Simulation summary

r2SCAN+rVV10 with HSE06 band edges gives cubic HfRu (110) deposited on hexagonal WSe₂ (0001) (remark: this method failed a lab check: a barrier's change between two metals on one substrate) an electron Schottky barrier of 0.55 eV and a hole Schottky barrier of 0.86 eV.
r2SCAN with HSE06 band edges predicts that Pt on H-terminated diamond (110) (remark: this method failed its lab check) has an electron Schottky barrier of 4.86 eV and a hole Schottky barrier of 0.44 eV.